Simulation summary

We ran PET-MAD (a learned potential) on atomic oxygen on the Co monolayer supported on Cu/Ni(111) at a strain of +7% and found that its adsorption energy of oxygen at a coverage of 1/4 ML is -4.96 eV, its differential O adsorption energy from 1/4 to 1/2 ML is -4.21 eV, its adsorption energy of oxygen on increasing the coverage from 1/2 to 1 ML is -3.31 eV and its ν_⊥(O) at 1/4 ML is 478 cm^-1.
We ran the mean of r²SCAN and BEEF-vdW on oxygen adsorbed on -1.1%-strained Ir(111) with a subsurface Pt layer and found that its adsorption energy of oxygen at a coverage of 1/4 ML is -1.90 eV, its differential O adsorption energy from 1/4 to 1/2 ML is -1.40 eV, its adsorption energy of oxygen on increasing the coverage from 1/2 to 1 ML is -0.164 eV, its ΔWF at 1/4 ML coverage is 0.21 eV, its ν_⊥(O) at 1/4 ML is 532 cm^-1 and its energy change on swapping the surface and subsurface layers under oxygen is 0.095 eV atom⁻¹.
We ran PET-MAD (a learned potential) on oxygen adsorbed on -4.5%-strained Pt(111) with a subsurface Rh layer and found that its adsorption energy of oxygen at a coverage of 1/4 ML is -1.68 eV, its differential O adsorption energy from 1/4 to 1/2 ML is -0.883 eV, its adsorption energy of oxygen on increasing the coverage from 1/2 to 1 ML is 0.482 eV and its ν_⊥(O) at 1/4 ML is 486 cm^-1.
When O/Rh(1 ML)/Ru(0001) (ε = +3%) is calculated with r²SCAN (our DFT code), the adsorption energy of oxygen at a coverage of 1/4 ML is -2.18 eV, the differential O adsorption energy from 1/4 to 1/2 ML is -1.76 eV, the ΔWF at 1/4 ML coverage is 0.31 eV and the ν_⊥(O) at 1/4 ML is 452 cm^-1.
We ran PET-MAD (a learned potential) on oxygen on a monolayer of Re on Ir on Pd(111) at +8% strain and found that its adsorption energy of oxygen at a coverage of 1/4 ML is -5.38 eV, its differential O adsorption energy from 1/4 to 1/2 ML is -4.99 eV, its adsorption energy of oxygen on increasing the coverage from 1/2 to 1 ML is -2.83 eV and its ν_⊥(O) at 1/4 ML is 416 cm^-1.
When O/Os(0001) at -4% strain is calculated with PET-MAD (a learned potential), the adsorption energy of oxygen at a coverage of 1/4 ML is -3.04 eV, the differential O adsorption energy from 1/4 to 1/2 ML is -2.85 eV, the adsorption energy of oxygen on increasing the coverage from 1/2 to 1 ML is -2.14 eV and the ν_⊥(O) at 1/4 ML is 552 cm^-1.
When O/Ni(111) at -2.5% strain is calculated with r²SCAN (our DFT code), the adsorption energy of oxygen at a coverage of 1/4 ML is -2.30 eV and the ΔWF at 1/4 ML coverage is 0.88 eV.
When atomic oxygen on the Re monolayer supported on W/Ta(110) at a strain of -4.8% is calculated with the mean of r²SCAN and BEEF-vdW, the adsorption energy of oxygen at a coverage of 1/4 ML is -3.33 eV, the differential O adsorption energy from 1/4 to 1/2 ML is -3.15 eV, the adsorption energy of oxygen on increasing the coverage from 1/2 to 1 ML is -2.59 eV, the ΔWF at 1/4 ML coverage is 0.20 eV, the ν_⊥(O) at 1/4 ML is 501 cm^-1 and the energy change on swapping the surface and subsurface layers under oxygen is -0.39 eV atom⁻¹.
We ran the mean of r²SCAN and BEEF-vdW on O/Al(111) at -4.9% strain and found that its adsorption energy of oxygen at a coverage of 1/4 ML is -4.35 eV, its differential O adsorption energy from 1/4 to 1/2 ML is -4.32 eV, its adsorption energy of oxygen on increasing the coverage from 1/2 to 1 ML is -4.57 eV, its ΔWF at 1/4 ML coverage is 0.09 eV, its ν_⊥(O) at 1/4 ML is 430 cm^-1 and its energy change on swapping the surface and subsurface layers under oxygen is 0.00 eV atom⁻¹.
We ran r²SCAN (our DFT code, free layers: 2, k points: 12, layers: 4) on O/Be(0001) at +4% strain and found that its adsorption energy of oxygen at a coverage of 1/4 ML is -4.29 eV and its differential O adsorption energy from 1/4 to 1/2 ML is -4.61 eV.
We ran HSE06 (our DFT code) on oxygen adsorbed on +4%-strained Ru(0001) with a subsurface Pd layer and found that its adsorption energy of oxygen at a coverage of 1/4 ML is -4.06 eV, its differential O adsorption energy from 1/4 to 1/2 ML is -3.16 eV, its adsorption energy of oxygen on increasing the coverage from 1/2 to 1 ML is -2.46 eV and its ΔWF at 1/4 ML coverage is 0.12 eV.
We ran BEEF-vdW (VASP, free layers: 2, layers: 4) on oxygen on Ir(111) at +4% strain and found that its adsorption energy of oxygen at a coverage of 1/4 ML is -1.90 eV, its ΔWF at 1/4 ML coverage is 0.03 eV and its ν_⊥(O) at 1/4 ML is 406 cm^-1.